| crystal | symmetry | system | method | remark | result |
|---|---|---|---|---|---|
| ScAuGe | P63mc | conduction-band electrons | HSE06 + SOC | - | Seebeck coefficient α for a doping density of 1e+18/cm³ at 300 K -11 uV/K; Seebeck coefficient α for a doping density of 1e+19/cm³ at 300 K -12 uV/K; Seebeck coefficient α for a doping density of 1e+20/cm³ at 300 K -20 uV/K; Seebeck coefficient α for a doping density of 1e+21/cm³ at 300 K -40 uV/K |
| Ca2Nb2O7 | C2/m | at 600 K | r2SCAN meta-GGA | - | upper cut-off frequency enclosing 50% of the integrated spectral thermal conductivity κ(ω) 55 cm^-1; upper cut-off frequency enclosing 90% of the integrated spectral thermal conductivity κ(ω) 295 cm^-1 |
| Ba3P4 | Fdd2 | - | r2SCAN+rVV10 and r2SCAN | - | conduction-band Fröhlich electron–phonon coupling constant 1.27; polaron binding energy for electrons 30 meV; electron polaron effective mass 0.99 mₑ; Frohlich coupling strength for holes 1.31; polaron binding energy E_p (holes) 30 meV; effective mass of the hole polaron 1.1 mₑ |
| orthorhombic Sr2Si | - | holes | r2SCAN + SOC | The undoped crystal's own electrons and holes change the coefficient by 10 μV/K or more up to 10¹⁸ per cm³ at 600 K and up to 10¹⁹ at 900 K, and the second set's often at heavier doping and lower temperature too. Those values, of which some even have their sign reversed, hang on the gap, and on giving electrons and holes the same relaxation time. r2SCAN usually makes a gap too narrow. HSE06 gives these bands a gap of 0.83 eV | Seebeck coefficient α for a doping density of 1e+18/cm³ at 300 K 535 uV/K; Seebeck coefficient α for a doping density of 1e+19/cm³ at 300 K 341 uV/K; Seebeck coefficient α for a doping density of 1e+20/cm³ at 300 K 168 uV/K; Seebeck coefficient α for a doping density of 1e+21/cm³ at 300 K 44 uV/K |